Computed values

Formula  Symmetry  Case  Method  Remark  Result
potassium tantalum niobium oxide (K3TaNb2O9)  #65  ε_biax = +0.8% in the (001) plane  GGA-PBE  -  computed band gap E_g 1.58 eV
bismuth cobalt nickel oxide (Bi2CoNiO6)  #99  -  HSE  -  computed band gap E_g 0.00 eV
FeCo3GeSi3  R3  -  PET-OMat-S (machine-learned potential)  without LO-TO splitting  highest Γ-point phonon frequency 415 cm^-1
lanthanum titanium scandium oxide (La2TiScO6)  #123  -  GGA-PBE  -  electronic DOS in a window of about ±0.2 eV centered on the Fermi energy 0.511 states/eV per atom
CdI2-type MgI2  -  +2% biaxial (0001) strain at constant perpendicular cell length  PBE+D3(BJ)  -  average nearest-neighbor distance 2.936 angstrom; shortest I nearest-neighbour distance 2.936 angstrom; longest center-to-vertex distance in the I coordination polyhedron 2.936 angstrom
silver aluminum platinum fluoride (AgAlPt2F12)  #2  -  PET-MAD-S 1.6 (machine-learned potential)  -  compression modulus 29 GPa
Ga3AlN2P2  P3m1  -2% biaxial strain in the (11-20) plane  GGA-PBEsol  -  volume per atom 15.1 A^3/atom
Ga3Sb2As  #156  ε_biax = +1.5% in the (0001) plane  GGA-PBEsol  -  unit cell dimension a 4.291 angstrom; cell parameter along the c axis 10.27 angstrom; crystal density 5.348 g/cm3; average nearest-neighbor distance 2.570 angstrom; shortest As nearest-neighbour distance 2.470 angstrom; longest center-to-vertex distance in the As coordination polyhedron 2.578 angstrom
strontium manganese niobium oxide (SrMn2Nb2O9)  #36  -  PBE+U  -  unit cell dimension a 24.09 angstrom; b 5.645 angstrom; cell parameter along the c axis 5.541 angstrom
WMoSTe3  P3m1  -2% uniaxial strain along [11-20]  LDA  -  computed E_g (direct) 0.851 eV
Ge2Ti2Te5  P-3m1  +2% uniaxial strain along [11-20]  rev-vdW-DF2  -  electronic DOS in a window of about ±0.2 eV centered on the Fermi energy 0.773 states/eV per atom; strain energy per atom 1.992 meV per atom; σ_uniaxial (tensile > 0) 1.137 GPa
intermetallic PdCu3  #221  in the unit cell of AuCu3  GGA-PBEsol  doubtful  total DOS at the Fermi energy 0.436 states/eV per atom; average Fermi velocity 6.316 10⁵ m/s